According to r2SCAN, substitutional tin on the gallium site in Ga2S2Te in I4_1md (1/12 substitution) has a total spin moment m_s of the cell of 1.001 Bohr magnetons and a highest spin moment of any atom of 0.248 Bohr magnetons.
At the PW91 level, substitutional gold on the magnesium site in MgZn3O4 in P3m1 (1/4 substitution) shows a total spin moment m_s of the cell of 1 Bohr magnetons and a highest spin moment of any atom of 0.371 Bohr magnetons.
At the LDA level, neutral indium on the phosphorus site in indium phosphide (cell size N_atoms = 32) (remark: doubtful: the moment doesn't fit the electron count, so bands are partly filled on this k-mesh) shows a total spin moment m_s of the cell of 0.827 Bohr magnetons and a highest spin moment of any atom of 0.220 Bohr magnetons.
At the PBE level, a neutral vacancy on the tantalum sublattice in M'-yttrium tantalate in P2/c (cell size N_atoms = 24) shows a total spin moment m_s of the cell of 5 Bohr magnetons and a highest spin moment of any atom of 0.887 Bohr magnetons.
At the HSEsol level, a neutral vacancy on the arsenic sublattice (site 1 of 2) in Al4PSbAs2 in I-4 (cell size N_atoms = 32) (remark: doubtful) shows a total spin moment m_s of the cell of 0.000 Bohr magnetons and a highest spin moment of any atom of 0.000 Bohr magnetons.
At the HSEsol level, substitutional germanium on the aluminum site (site 2 of 3) in GaAlAs2 in P3m1 (8.33% Ge substitution) (remark: doubtful) shows a total spin moment m_s of the cell of 0.495 Bohr magnetons and a highest spin moment of any atom of 0.077 Bohr magnetons.
At the PBEsol level, Pb substituting for Ga in Sc2InGaO6 in R3 (1 in 4) shows a total spin moment m_s of the cell of 1 Bohr magnetons and a highest spin moment of any atom of 0.237 Bohr magnetons.
At the HSEsol level, a neutral Li interstitial in MgHfTa2O8 in P2 (24-atom cell) (remark: doubtful) shows a total spin moment m_s of the cell of 0.250 Bohr magnetons and a highest spin moment of any atom of 0.066 Bohr magnetons.
According to PBE+D3(BJ), Cd substituting for In in InGa3S4 in P3m1 (1 in 4) (remark: doubtful) has a total spin moment m_s of the cell of 0.187 Bohr magnetons and a highest spin moment of any atom of 0.013 Bohr magnetons.
At the WC level, substitutional gallium on the germanium site (4-fold site) in SnGe4SiN8 in C2/m (1/8 substitution) (remark: doubtful: the moment doesn't fit the electron count, so bands are partly filled on this k-mesh) shows a total spin moment m_s of the cell of 0.871 Bohr magnetons and a highest spin moment of any atom of 0.045 Bohr magnetons.
At the PBEsol level, substitutional carbon on the nitrogen site (4-fold site) in AlBN2 in Pm (1/16 substitution) shows a total spin moment m_s of the cell of 0.999 Bohr magnetons and a highest spin moment of any atom of 0.269 Bohr magnetons.
According to r2SCAN, a neutral vacancy on the chlorine sublattice in K2O6BrCl in R3m (cell size N_atoms = 70) has a total spin moment m_s of the cell of 1 Bohr magnetons and a highest spin moment of any atom of 0.298 Bohr magnetons.
According to r2SCAN, Fe substituting for Ga (site 2 of 3) in InGa3As4 in R3m (1 in 12) (remark: doubtful: the moment doesn't fit the electron count, so bands are partly filled on this k-mesh) has a total spin moment m_s of the cell of 4.895 Bohr magnetons and a highest spin moment of any atom of 3.578 Bohr magnetons.
According to WC, a neutral vacancy on the tin sublattice in zinc metastannate in R32 (cell size N_atoms = 40) has a total spin moment m_s of the cell of 4 Bohr magnetons and a highest spin moment of any atom of 0.347 Bohr magnetons.
According to PBEsol, a neutral vacancy on the phosphorus sublattice (site 4 of 7) in In2Ga4AlP7 in Imm2 (cell size N_atoms = 28) (remark: doubtful) has a total spin moment m_s of the cell of 0.156 Bohr magnetons and a highest spin moment of any atom of 0.009 Bohr magnetons.
According to PBEsol, substitutional vanadium on the titanium site in HfZr2TiO8 in I-4 (1/4 substitution) has a total spin moment m_s of the cell of 0.998 Bohr magnetons and a highest spin moment of any atom of 0.909 Bohr magnetons.
According to PW91, substitutional bromine on the chlorine site in Sr2CrO4Cl in Pbcm (1/4 substitution) has a total spin moment m_s of the cell of 4 Bohr magnetons and a highest spin moment of any atom of 0.882 Bohr magnetons.
At the PBE level, substitutional iron on the manganese site in manganese dioxide in P4_2nm (1/12 substitution) shows a total spin moment m_s of the cell of 1 Bohr magnetons and a highest spin moment of any atom of 2.545 Bohr magnetons.
According to PBEsol, a neutral Al vacancy (site 2 of 6) in Al6P5As in Pm (24-atom cell) (remark: doubtful: the moment doesn't fit the electron count, so bands are partly filled on this k-mesh) has a total spin moment m_s of the cell of 0.626 Bohr magnetons and a highest spin moment of any atom of 0.128 Bohr magnetons.
At the r²SCAN+D3(BJ) level, substitutional phosphorus on the selenium site (site 1 of 5) in SnSSe in P3m1 (6.67% P substitution) (remark: doubtful: the moment doesn't fit the electron count, so bands are partly filled on this k-mesh) shows a total spin moment m_s of the cell of 0.759 Bohr magnetons and a highest spin moment of any atom of 0.118 Bohr magnetons.
At the vdW-DF-cx level, substitutional selenium on the iodine site (site 3 of 6) in 6H-cadmium iodide in P3m1 (16.7% Se substitution) shows a total spin moment m_s of the cell of 1 Bohr magnetons and a highest spin moment of any atom of 0.567 Bohr magnetons.
At the PBEsol level, a neutral Ta-on-Li antisite in ferroelectric LiTaO3 in R3c (40-atom cell) shows a total spin moment m_s of the cell of 1.998 Bohr magnetons.
According to r2SCAN, Ga substituting for Ge in beta-Ge3N4 in P63/m (1 in 12) has a total spin moment m_s of the cell of 1 Bohr magnetons and a highest spin moment of any atom of 0.235 Bohr magnetons.
At the PBE level, substitutional molybdenum on the indium site in InGaO3 in R32 (1/8 substitution) shows a total spin moment m_s of the cell of 2.925 Bohr magnetons and a highest spin moment of any atom of 2.260 Bohr magnetons.